First-principles data

MgHfO3 in R-3, neutral Hf interstitial, 40-atom cell, from the pure elements | DFT (r2SCAN) | E_f: 6.71 eV
Hf₃S₃Se₂Te in P3m1, neutral S on the Te site (STe), relative to the pure elements, supercell of 36 atoms | r2SCAN+D3(BJ) | E_f: -1.44 eV
LaZrPd6 in P4/mmm, neutral Pd vacancy (next to 4 La and 8 Pd), 32-atom cell, from the pure elements | hybrid DFT (HSE06) (remark: doubtful: it includes the strain energy of another functional's geometry) | E_f: 1.60 eV
Co₃FeB₄ in Pm, neutral Fe vacancy (VFe), relative to the pure elements, supercell of 32 atoms | DFT (r2SCAN) | E_f: 1.38 eV
ordered Mg₀.₆₂₅Zn₀.₃₇₅O in Pm, neutral O vacancy (VO) (site 3 of 8), relative to the pure elements, supercell of 32 atoms | DFT (PBEsol) | E_f: 4.88 eV
Ga₂In₂P₃As in Pm, neutral As on the P site (AsP) (site 2 of 6), relative to the pure elements, supercell of 32 atoms | DFT (r2SCAN) | E_f: 0.02 eV
Pd₅YSi in P4/mmm, neutral Si vacancy (VSi), relative to the pure elements, supercell of 28 atoms | DFT (r2SCAN) | E_f: 3.94 eV
Sn₄Ti₆Hf in R3̄m, neutral Hf vacancy (VHf), relative to the pure elements, supercell of 44 atoms | DFT (PBEsol) | E_f: 2.46 eV
GaFe₅Ge₂ in I4/mmm, neutral Ge on the Ga site (GeGa), relative to the pure elements, supercell of 32 atoms | GAM (remark: doubtful: it includes the strain energy of another functional's geometry) | E_f: 0.14 eV
Co2PtPdSi2 in P4mm, neutral Pd-on-Si antisite (next to 4 Co, 4 Pd and 1 Pt), 24-atom cell, from the pure elements | DFT (PBEsol) | E_f: 3.37 eV
Ga2PAs in P1, neutral As vacancy (site 1 of 4), 32-atom cell, from the pure elements | hybrid DFT (HSE06) (remark: doubtful: it includes the strain energy of another functional's geometry) | E_f: 3.90 eV
GaNa₃I₄ in I4/mmm, neutral Ga on the Na site (GaNa) (site 1 of 2), relative to the pure elements, supercell of 32 atoms | vdW-DF-C09 (remark: doubtful: it includes the strain energy of another functional's geometry) | E_f: 1.93 eV
WNb₂TaSe₈ in Pmm2, neutral Ta self-interstitial (Taᵢ), relative to the pure elements, supercell of 24 atoms | vdW-DF-cx (remark: doubtful: it includes the strain energy of another functional's geometry) | E_f: -0.02 eV
AlZnSrBa in R3m, neutral interstitial O (Oᵢ), relative to the pure elements, supercell of 28 atoms | DFT (r2SCAN) | E_f: -5.02 eV
ZrCo₆Si₄ in P6̄m2, neutral Si vacancy (VSi) (6-fold site), relative to the pure elements, supercell of 33 atoms | hybrid DFT (HSE06) (remark: doubtful: it includes the strain energy of another functional's geometry) | E_f: -0.38 eV
BiSn₂LiSe₄ in P2/m, neutral Bi on the Sn site (BiSn) (site 1 of 2), relative to the pure elements, supercell of 32 atoms | r2SCAN+SOC (remark: doubtful: it includes the strain energy of another functional's geometry) | E_f: 0.41 eV
Nb2Pd9Zn in P4/mmm, neutral Pd vacancy (site 2 of 4), 24-atom cell, from the pure elements | DFT (r2SCAN) | E_f: 2.24 eV
Ca2Pd6As3 in P31m, neutral As-on-Pd antisite (10-fold site), 33-atom cell, from the pure elements | DFT (r2SCAN) | E_f: 0.63 eV
HfPt4Se10 in P-3m1, neutral Hf-on-Pt antisite (site 1 of 2), 45-atom cell, from the pure elements | rev-vdW-DF2 (remark: doubtful: it includes the strain energy of another functional's geometry) | E_f: -2.33 eV
CuAuBa₂ in Pmc2₁, neutral Cu vacancy (VCu), relative to the pure elements, supercell of 32 atoms | BEEF-vdW (remark: doubtful: it includes the strain energy of another functional's geometry) | E_f: 0.24 eV
Rh₄ScLa₂P₃ in P4̄m2, neutral La self-interstitial (Laᵢ), relative to the pure elements, supercell of 30 atoms | DFT-LDA (remark: doubtful: it includes the strain energy of another functional's geometry) | E_f: 3.07 eV
AuScBaSe₃ in P2₁/m, neutral Au on the Sc site (AuSc), relative to the pure elements, supercell of 24 atoms | vdW-DF (remark: doubtful: it includes the strain energy of another functional's geometry) | E_f: 6.26 eV
LaMgSb₂ in P4/nmm, neutral Mg on the Sb site (MgSb) (8-fold site), relative to the pure elements, supercell of 32 atoms | hybrid DFT (HSE06) (remark: doubtful: it includes the strain energy of another functional's geometry) | E_f: 1.30 eV
Ag₅Au₅Ba₂ in Pmmm, neutral Ba vacancy (VBa) (next to 12 Ag and 6 Au), relative to the pure elements, supercell of 24 atoms | DFT (PBEsol) | E_f: 3.07 eV